DFT results

crystal; symmetry; case; functional; remark; result
SnO2; P42/mnm; cleavage on the (101) plane, rutile form, two oxygen-terminated surfaces, layer spacing at the cut 1.03 Å before cleavage; r2SCAN meta-GGA; -; "traction (at a rigid opening of 0.15 Å) 23.9 GPa; traction (at a rigid opening of 0.3 Å) 33.7 GPa; traction (at a rigid opening of 0.45 Å) 35.6 GPa; traction (at a rigid opening of 0.6 Å) 33.3 GPa; traction (at a rigid opening of 0.8 Å) 27.8 GPa; traction (at a rigid opening of 1.05 Å) 20.3 GPa"
TaN; P-6m2; cleavage through a sheet of interstitial C in the (10-10) plane, WC-type structure, 2.95 C per nm² or 1 per 4 primitive cells of the plane, neutral cell, cut between atomic planes 1.70 Å apart, with N outermost on one side and Ta on the other; r2SCAN meta-GGA; r2SCAN probably overstates the clean faces' magnetism; traction (at a rigid opening of 2.2 Å) 2.16 GPa
AlAs; F-43m; cleavage on the (111) plane, interlayer spacing 2.46 Å at the cut, Al termination on one face and As on the other; r2SCAN meta-GGA; -; "traction (at a rigid opening of 0.15 Å) 9.77 GPa; traction (at a rigid opening of 0.3 Å) 15.1 GPa; traction (at a rigid opening of 0.45 Å) 17.6 GPa; traction (at a rigid opening of 0.6 Å) 18.5 GPa; traction (at a rigid opening of 0.65 Å) 18.6 GPa; traction (at a rigid opening of 0.8 Å) 18.2 GPa"
Ir; Fm-3m; cleavage through a sheet of interstitial H in the (100) plane, 27.08 H per nm² or 2 per primitive cell of the plane, neutral cell, cut between atomic planes 1.92 Å apart; r2SCAN meta-GGA; the guests by themselves already part the crystal; "traction (at a rigid opening of 0.25 Å) 0.57 GPa; traction (at a rigid opening of 0.45 Å) 0.79 GPa; traction (at a rigid opening of 0.56 Å) 0.81 GPa; traction (at a rigid opening of 0.65 Å) 0.80 GPa; traction (at a rigid opening of 0.9 Å) 0.70 GPa; traction (at a rigid opening of 1.4 Å) 0.43 GPa"